Computed values

B2S3 (diboron trisulfide) (P3121)
functional: DFT-LDA
remark: without LO-TO splitting
top zone-centre optical mode: 981 cm-1

Zr6FeBi2 (P-62m)
functional: r2SCAN meta-GGA
remark: without LO-TO splitting
top zone-centre optical mode: 210 cm-1

LiMnZrS4 (Imma)
functional: PET-OMat-S (machine-learned potential)
remark: doubtful: it relaxed to a cell whose proportions differ from the given one's by over 8%; without LO-TO splitting
top zone-centre optical mode: 380 cm-1

Zn7Cu (Fmmm)
functional: HSE06 hybrid DFT
remark: without LO-TO splitting
top zone-centre optical mode: 198 cm-1

CrAl12 (Im-3)
functional: SevenNet-l3i5 (machine-learned potential)
remark: without LO-TO splitting
top zone-centre optical mode: 315 cm-1

ScSiO (R-3m)
functional: DFT (PBEsol)
remark: without LO-TO splitting
top zone-centre optical mode: 479 cm-1

CaSc2Pt3 (P4/mmm)
functional: MACE-MPA-0 (machine-learned potential)
remark: without LO-TO splitting
top zone-centre optical mode: 240 cm-1

Mg2SnCdTe4 (C2/m)
functional: PET-MAD-S 1.6 (machine-learned potential)
remark: without LO-TO splitting
top zone-centre optical mode: 203 cm-1

AlCoNi2C (P4/mmm)
functional: PET-OMat-S (machine-learned potential)
remark: without LO-TO splitting
top zone-centre optical mode: 643 cm-1

In4Al2Sb3As3 (P3m1)
functional: PET-MAD-S 1.6 (machine-learned potential)
remark: without LO-TO splitting
top zone-centre optical mode: 359 cm-1

FeCoPd2 (P3m1)
functional: SevenNet-l3i5 (machine-learned potential)
remark: without LO-TO splitting
top zone-centre optical mode: 353 cm-1

Y3Mg4Al2 (C2/m)
functional: DFT-LDA
remark: without LO-TO splitting
top zone-centre optical mode: 301 cm-1